DFT results

## aluminum replacing ruthenium at an asymmetric Σ27 (1 -4 1)/(-11 -4 5) grain boundary with 35.4° misorientation in CsCl-structured RuAl, energetically preferred among the arrangements tried, N_antisite/A = 1.77 nm⁻²
RPBE results
remark: not checked against measurements
total segregation energy divided by the number of antisite atoms (from substitutional sites in bulk RuAl, negative if bound): -1.16 eV